Computed values

* HfZrPtSe<sub>6</sub> in No. 8: HSE12+SOC calculated minimum direct band gap 1.370 eV
* ordered AlAs<sub>0.5</sub>Sb<sub>0.5</sub> in No. 26, (010)-oriented surface, 14.4 Å film: HISS calculated minimum direct band gap 1.538 eV
* MgSn<sub>5</sub>Te<sub>6</sub> in No. 12, (010)-oriented surface, 13.2 Å film: DFT-HSE06 calculated minimum direct band gap 0.989 eV
* Na4AgI5 in R-3m, (11-20) surface, 8.9 Å film: DFT-HSE06 calculated minimum direct band gap 3.743 eV
* NaSrBi in P-62m, (10-10) surface, 21.6 Å film: DFT-HSE06 calculated minimum direct band gap 0.648 eV
* BeP<sub>2</sub> in No. 15, (001)-oriented surface, 3.7 Å film: HISS (remark: doubtful: the gap is so narrow that the bands may be crossed or inverted) calculated minimum direct band gap 0.357 eV
* ScBr<sub>2</sub>I in No. 12, 2D sheet, 2 layers: r2SCAN+D3(BJ) calculated minimum direct band gap 2.962 eV
* K<sub>2</sub>HgGeSe<sub>4</sub> in No. 121, (100)-oriented surface, 15.9 Å film: HISS calculated minimum direct band gap 2.972 eV
* ZrGeSeTe3 in Cmc21: HISS+SOC calculated minimum direct band gap 1.292 eV, orientationally averaged effective hole mass (harmonic average) 0.487 m0
* Sr2CaP4 in Fdd2: GW (G₀W₀@PBEsol) calculated minimum direct band gap 1.643 eV
* ordered Cd<sub>0.2</sub>Zn<sub>0.8</sub>S<sub>0.4</sub>Te<sub>0.6</sub> in No. 160, (11-20)-oriented surface, 4.2 Å film: HISS+SOC calculated minimum direct band gap 3.556 eV
* KICl<sub>2</sub> in No. 194, (11-20)-oriented surface, 5.0 Å film: DFT-HSE06 calculated minimum direct band gap 3.623 eV
* LuBiO<sub>4</sub> in No. 13: DFT-HSE06 calculated minimum direct band gap 1.983 eV
* ordered SrSe<sub>0.8</sub>Te<sub>0.2</sub> in No. 87, (100)-oriented surface, 5.0 Å film: GW (G₀W₀@r2SCAN) calculated minimum direct band gap 4.579 eV
* BiGaO3 in P21/c, (001) surface, 11.3 Å film: DFT-PBEsol calculated minimum direct band gap 3.049 eV
* Sr<sub>2</sub>AuBi in No. 225: DFT-HSE06 calculated minimum direct band gap 0.638 eV
* ordered Mg<sub>0.2</sub>Cd<sub>0.8</sub>S in No. 160: EV93 calculated minimum direct band gap 2.050 eV
* Ba<sub>4</sub>Bi<sub>2</sub>S in No. 12, (100)-oriented surface, 12.3 Å film: DFT-PBEsol calculated minimum direct band gap 0.362 eV
* HfSeHBr in No. 160, 2D sheet, 1 layer: HISS+SOC calculated minimum direct band gap 3.198 eV, orientationally averaged effective hole mass (harmonic average) 0.464 m0
* La<sub>2</sub>Hf<sub>2</sub>O<sub>5</sub>Se<sub>2</sub> in No. 139: DFT-r2SCAN calculated minimum direct band gap 2.272 eV
* CdZn4Se2Te3 in Cm, (010) surface, 8.5 Å film: DFT-PBEsol calculated minimum direct band gap 1.692 eV
* MgZn<sub>2</sub>S<sub>2</sub>Se in No. 44, (100)-oriented surface, 5.8 Å film: DFT-HSE06 calculated minimum direct band gap 3.324 eV
* KNaPdS<sub>2</sub> in No. 36, (010)-oriented surface, 11.0 Å film: HISS calculated minimum direct band gap 2.213 eV
* ordered Sn<sub>0.25</sub>Ge<sub>0.75</sub> in No. 25, (110)-oriented surface, 10.6 Å film, hydrogen-capped: DFT-r2SCAN calculated minimum direct band gap 1.168 eV